crystal  symmetry  method  result  observed
Ga₂₇AsN₂₆  F-43m  r2SCAN meta-GGA  density 6.07 g/cm³; energy above competing phases 63 meV/atom; cohesive energy 4.33 eV/atom  -
Bi₄Te₅S  Cm  r2SCAN+rVV10  density 7.44 g/cm³; energy above competing phases 28 meV/atom; cohesive energy 2.85 eV/atom  -
AuPdTi₆  Pm-3  r2SCAN meta-GGA  density 7.52 g/cm³; energy above competing phases 2 meV/atom; cohesive energy 4.82 eV/atom; states at Fermi level 0.80 per eV per atom  -
MnZnHg₂Te₄  I-42m  r2SCAN+rVV10  density 6.68 g/cm³; energy above competing phases 16 meV/atom; cohesive energy 2.40 eV/atom  -
HgAlSiO₅H  Pnma  r2SCAN meta-GGA  density 6.34 g/cm³; energy above competing phases 41 meV/atom; cohesive energy 4.97 eV/atom  -
Hf2In  P63/mmc  r2SCAN meta-GGA  density 11.45 g/cm³; cohesive energy 5.22 eV/atom; states at Fermi level 0.554 per eV per atom  -
Sc₂NCl₂  P-3m1  r2SCAN+rVV10  density 3.41 g/cm³; energy above competing phases -43 meV/atom; cohesive energy 5.51 eV/atom; states at Fermi level 0.28 per eV per atom  -
Sn₃Ca  Pm-3m  DFT (PBEsol)  density 6.38 g/cm³; energy above competing phases -47 meV/atom; states at Fermi level 0.25 per eV per atom  density 5.989 g/cm³ (298 K)
SnPbGe₂Te₄  R3m  r2SCAN+rVV10  density 6.77 g/cm³; cohesive energy 3.26 eV/atom  -
Hf₅O₉S  P2₁/c  r2SCAN meta-GGA  density 9.88 g/cm³; energy above competing phases 32 meV/atom; cohesive energy 7.59 eV/atom  -
V₂PbSrO₈  C2/c  r2SCAN+U  density 4.71 g/cm³  -
In₂C₃N₆  R-3c  r2SCAN meta-GGA  density 3.75 g/cm³; energy above competing phases -2 meV/atom; cohesive energy 5.16 eV/atom  -
TcLiO₂F₄  P-42₁m  r2SCAN+rVV10  density 3.80 g/cm³; energy above competing phases -30 meV/atom; cohesive energy 4.46 eV/atom  -
Pd₂Ba₃  R-3  r2SCAN meta-GGA  density 5.81 g/cm³; energy above competing phases 6 meV/atom; cohesive energy 3.36 eV/atom; states at Fermi level 0.58 per eV per atom  -
Ba2AlB4O9Cl  P42nm  r2SCAN meta-GGA  density 3.47 g/cm³; energy above competing phases 6 meV/atom; cohesive energy 6.43 eV/atom  -
NaCu4Cd2ZnGa4  P4/mbm  r2SCAN meta-GGA  density 7.42 g/cm³; cohesive energy 2.70 eV/atom; states at Fermi level 0.268 per eV per atom  -
YNaCs₂Br₆  P2₁/c  r2SCAN meta-GGA  density 3.91 g/cm³; energy above competing phases -14 meV/atom; cohesive energy 3.56 eV/atom  YNaCs2Br6 (Fm-3m): density 3.9 g/cm³ (Ce-doped)
SnAuCa₄K₂Sb₂  I4/mmm  r2SCAN+rVV10  density 4.03 g/cm³; energy above competing phases 55 meV/atom; cohesive energy 3.21 eV/atom; states at Fermi level 0.14 per eV per atom  -
Rb₄AsBr₃  P2₁  r2SCAN+rVV10  density 3.54 g/cm³; energy above competing phases 20 meV/atom; cohesive energy 2.97 eV/atom  -
Ir₈Cs₃O₁₆  C2/m  r2SCAN meta-GGA  density 7.74 g/cm³; energy above competing phases 77 meV/atom; cohesive energy 4.83 eV/atom; states at Fermi level 0.65 per eV per atom  -
SnNaP  R-3m  r2SCAN+rVV10  density 4.05 g/cm³; energy above competing phases 125 meV/atom; cohesive energy 2.98 eV/atom  -
HfTiO4  R3  r2SCAN meta-GGA  density 6.77 g/cm³; energy above competing phases 163 meV/atom; cohesive energy 7.15 eV/atom  HfTiO4 (Pbcn): density 7.21 g/cm³
Ra₂As  P-3m1  r2SCAN+rVV10  density 5.11 g/cm³; energy above competing phases 61 meV/atom; cohesive energy 3.07 eV/atom; states at Fermi level 0.47 per eV per atom  -
CaBi2O4  C2/m  r2SCAN+rVV10  density 7.33 g/cm³; energy above competing phases 24 meV/atom; cohesive energy 4.57 eV/atom  -
Mo₂Nb₂O₁₁  P-1  r2SCAN meta-GGA  density 4.34 g/cm³; energy above competing phases 11 meV/atom; cohesive energy 6.14 eV/atom  -
Ta₃GaAg₃KO₁₂  P2₁/m  r2SCAN meta-GGA  density 8.27 g/cm³; energy above competing phases 79 meV/atom; cohesive energy 5.58 eV/atom; states at Fermi level 0.22 per eV per atom  -
Zr₂PbO₆  P2₁/c  r2SCAN meta-GGA  density 7.26 g/cm³; energy above competing phases 31 meV/atom; cohesive energy 6.26 eV/atom  -
SnIrTe  P21/c  r2SCAN+rVV10  density 10.79 g/cm³; energy above competing phases -8 meV/atom; cohesive energy 4.93 eV/atom  -
Tl2Cd13Te16  P-4m2  r2SCAN+rVV10  density 5.99 g/cm³; energy above competing phases 23 meV/atom; cohesive energy 2.45 eV/atom  -
Hg₂GeSiP₄  I-4  r2SCAN meta-GGA  density 5.97 g/cm³; energy above competing phases 4 meV/atom; cohesive energy 2.94 eV/atom  -
Rb₂VP₂O₈  P-1  r2SCAN+U  density 3.38 g/cm³; energy above competing phases 35 meV/atom  -
Sn₂GaSb  I-42d  r2SCAN+rVV10  density 5.59 g/cm³; energy above competing phases 82 meV/atom; cohesive energy 3.21 eV/atom; states at Fermi level 0.01 per eV per atom  -